First-principles data

Hf3B3N [R-3m, no. 166] by DFT-r2SCAN → incompressibility 242 GPa
Ba3Na4Ge2N6 [C2/m, no. 12], (001) surface by DFT-r2SCAN (remark: may be polar) → surface energy σ 0.64 J m-2
Mg4P6N12Te [P1, no. 1] by DFT-r2SCAN → modulus of rigidity 77 GPa, E 188 GPa
Sb2TeSe2 [Pnma, no. 62], temperature: 600, carriers: electrons, doping: 19 by DFT-r2SCAN → thermoelectric power factor (PF) anisotropy ratio, best/worst axis, with electron doping optimised for the best axis (AMSET, T = 600 K) 4.2, zT_max (n-type, 600 K, assumed κ_lat) 0.55, CBM deformation potential E_def 2.3 eV, optical dielectric constant (AMSET input) 16.0
IrNiTa [Pnma, no. 62], (112) surface, no spin by DFT-r2SCAN → surface energy σ 2.77 J m-2
Nb3Cu [P4/nmm] by DFT-r2SCAN → incompressibility 173 GPa
ScY2Rb3Se3S3 [C2/m, no. 12] by DFT-r2SCAN → modulus of rigidity 28 GPa, E 68 GPa
Ca2Mg2CN4 [Pnma, no. 62] by DFT-HSE06 → calculated Eg^dir 2.22 eV, volumetric mass density 2.60 g/cc, decomposition energy ΔEd (compound minus competing phases) 134 meV atom⁻¹
SnHfO4 [Cmmm, no. 65], temperature: 300, grain: 20, mass of: Sn, mass: 178.5 by Boltzmann equation in the hybrid HSE06, with Sn's mass set to 178.5 → coherence fraction κC/κL at 300 K (HSE06 phonon BTE, one element's mass changed) 0.97 %, proportion of heat-carrying phonon scattering due to 4-phonon interactions at 300 K (Peierls-Boltzmann equation, HSE06 hybrid functional, one element assigned a different mass) 3.4 %, Λ50% of κL accumulation (300 K, BTE, HSE06, one element's mass changed) 77.0 nm, κL along a at 300 K (HSE06 BTE, one element's mass changed) 27.86 W m-1 K-1, lattice thermal conductivity along the b axis at 300 K from the Boltzmann transport equation in HSE06 with the atomic mass of one element changed 28.53 W m-1 K-1, lattice thermal conductivity along the c axis at 300 K (BTE, HSE06) with the atomic mass of one element altered 48.15 W m-1 K-1
IrSiP [Pmn21] by DFT-r2SCAN → formation enthalpy -0.64 eV/atom
calcium perrhenate [I-4, no. 82], temperature: 300 by Boltzmann equation in PET-MAD, on a structure that the potential relaxed and DFT didn't → MLIP-BTE ⟨κ_lat⟩ at 300 K 1.18 W m-1 K-1, phonon thermal conductivity in the direction of highest conductivity at 300 K from Boltzmann transport calculations with an ML potential 1.23 W m-1 K-1, MLIP-BTE phonon thermal conductivity at 300 K, minimised over all directions 1.15 W m-1 K-1, ratio of κL along the most conductive direction to that along the least conductive at 300 K (Boltzmann transport, ML interatomic potential) 1.07, average lattice thermal conductivity without isotope scattering at 300 K from the Boltzmann transport equation with a machine-learned interatomic potential 1.18 W m-1 K-1, MLIP-predicted mean relative line width of the phonon modes at 300 K from the Peierls-Boltzmann equation 5.28 %
ZrSnO4 [Cmmm], temperature: 300 by Boltzmann equation in PET-MAD, on a structure that the potential relaxed and DFT didn't → MLIP-BTE ⟨κ_lat⟩ at 300 K 29.36 W m-1 K-1, phonon thermal conductivity in the direction of highest conductivity at 300 K from Boltzmann transport calculations with an ML potential 39.81 W m-1 K-1, MLIP-BTE phonon thermal conductivity at 300 K, minimised over all directions 23.19 W m-1 K-1, ratio of κL along the most conductive direction to that along the least conductive at 300 K (Boltzmann transport, ML interatomic potential) 1.72, average lattice thermal conductivity without isotope scattering at 300 K from the Boltzmann transport equation with a machine-learned interatomic potential 30.26 W m-1 K-1, MLIP-predicted mean relative line width of the phonon modes at 300 K from the Peierls-Boltzmann equation 1.25 %
ordered CdTe0.75S0.25 [R3m, no. 160], carriers: both by HSE06 with spin-orbit coupling where it matters, at 300 K → conduction-band DOS effective mass from HSE06 0.13 m0, m*_DOS,h (HSE06) 0.47 m0
CoLiSiO4 [C2, no. 5] by r2SCAN+U → net magnetic moment μ 0.00 μ_B/atom
Al2Mo3N6 [P63/mcm] by r2SCAN+rVV10 → mean atomic volume 9.6 Å^3/atom
Mn7Co2N9 [C2/m, no. 12] by DFT-r2SCAN → incompressibility 240 GPa